Simulation summary

1. intermediate in the aqueous cleavage of the Si-Br bond of SiH2(SiH3)-Br (a cluster model of silicon after a halogen's etch) by water, 3 further explicit waters, in pure water, associative path; at this point: adduct: B3LYP-D4/C-PCM Si-Br distance (bond to the leaving group) 2.741 Å, Si-O distance (new bond) 1.858 Å, angle between the new bond and the bond to the leaving group 176 degrees
2. tetragonal germanium dioxide, substitutional F impurity at the O site (F_O): DD-RSH-CAM + a hydrogenic model with r2SCAN's band mass (remark: the host's gap may be too wide; this method missed its lab check) transition level above valence band (+1/0) 5.21 eV, transition level below conduction band (+1/0) 0.02 eV
3. α-quartz silica (P3221, #154), complex formed by a substitutional S impurity at the O site and a substitutional Sn impurity at the Si site (S_O–Sn_Si), charge 0, atom: O with 1 Si at 1.62 Å and 1 Sn at 1.92 Å, 1.9 Å from the defect: PBEsol ΔSCF on r2SCAN geometries (remark: such values missed their lab check) core-level O 1s binding-energy shift (relative to the perfect crystal) -0.63 eV
4. V_O in amorphous In-Ga-Zn-O (In:Ga:Zn = 1:1:2 at. ratio), independent structural model 1 with 162 atoms: HISS + transition-state theory with r2SCAN prefactors (remark: a learned potential made the glass; not checked against measurements; corrected for the glass's own relaxation) log10 of the defect's diffusivity in cm²/s (at 100 °C, Fermi level at the conduction band minimum, with trapping at charge 0) -30.3, log10 of the defect's diffusivity in cm²/s (at 200 °C, Fermi level at the conduction band minimum, with trapping at charge 0) -23.7, log10 of the defect's diffusivity in cm²/s (at 300 °C, Fermi level at the conduction band minimum, with trapping at charge 0) -19.4, log10 of the defect's diffusivity in cm²/s (at 400 °C, Fermi level at the conduction band minimum, with trapping at charge 0) -16.5
5. gas-phase reaction ReCl4 → ReCl3 + Cl: PBE0-D3(BJ) (remark: a ground state's spin is unsure) Re-Cl distance to the leaving ligand in the reactant 2.229 Å, total Wiberg-Mayer bond order to the leaving ligand 0.96, relaxed force constant of the bond that breaks 265 N/m, Bader charge on the leaving ligand in the reactant -0.44 e, electronic dissociation energy to unrelaxed fragments 363 kJ/mol
6. Si substituting for Ti at the (131) twin boundary in C54 TiSi2, substituting for Ti 2.6 Å from the boundary plane, one antisite atom per 0.73 nm², with a the shortest axis and c the longest: r²SCAN (remark: not checked against measurements) segregation energy from a substitutional site in bulk TiSi2 (negative if bound) -0.22 eV
7. fluorine substituting for oxygen in amorphous indium gallium zinc oxide (In:Ga:Zn = 3:1:2), E_F at the CBM, chemical potentials referenced to ½F2 and ½O2: HISS (remark: a learned potential made the glass; not checked against measurements; some sites trap no further electrons; some of its traps are shallow in r2SCAN, and may ionise in a larger cell) standard deviation over sites of the formation energy (charge -1) 0.73 eV
8. MoOCl* on Si-terminated t-MoSi2(112): optB88-vdW//rev-vdW-DF2 (remark: the same calculation in rev-vdW-DF2 missed its lab check on binding energies) harmonic free energy of adsorption at 10 Pa (200 °C) -4.11 eV, harmonic free energy of adsorption at 10 Pa (300 °C) -3.81 eV, harmonic free energy of adsorption at 10 Pa (400 °C) -3.52 eV
9. SiO2 on Si0.5Ge0.5(001) strained to Si, Si dangling bond (backed by two Si and one Ge, a model of the Pb1 centre) near the interface, 1.0 Å into the Si0.5Ge0.5 from interface 1, total charge 0, reaction: Si-H → bare Si + H in a nearby bond: HISS (remark: one path at one site in one model; the same calculation in HSE06 missed its lab check) forward barrier 2.92 eV, reverse barrier 0.77 eV, reaction energy (final less initial state) 2.15 eV
10. TiCl4 on an initially clean, non-crystalline InGaZnO4 surface, undissociated, 0.86 molecules/nm²: r2SCAN+rVV10 (remark: one small patch, and a learned potential made the glass) deformation energy of the surface 1.53 eV, deformation energy of the adsorbate 3.10 eV, interaction energy of the deformed adsorbate and surface -7.81 eV, nonlocal dispersion term of the adsorption energy -0.57 eV, zero-point energy change on adsorption 0.03 eV, highest harmonic wavenumber of the adsorbate 456 cm-1
11. the aqueous equilibrium [RuF3(OH)(H2O)2] + HF ⇌ [RuF4(H2O)2] + H2O: ωB97M-V/SMD//B3LYP-D4 with 12 explicit outer waters (remark: not checked against measurements, and ωB97M-V/SMD's mean absolute error on binding constants is 1.8 log units) log10 of the equilibrium constant at 25 °C -0.8, standard Gibbs energy of reaction at 25 °C 4.8 kJ/mol
12. organosilicate glass (SiCOH) with two methyl groups to three Si (modelled as Si27C18O45H54), reaction Si-O + HF → Si-F + H-O of one molecule with one Si-O bond, at one 1.64 Å bond picked for a low transition state, with the attacked Si bonded to 3 O and 1 C, and the leaving O to 2 Si at an angle of 127° to the bond: r2SCAN+rVV10 (remark: not checked against measurements; the glass is a bond-switching model) energy of the molecule beside the bond before it reacts (relative to the free gas and the empty glass) -0.44 eV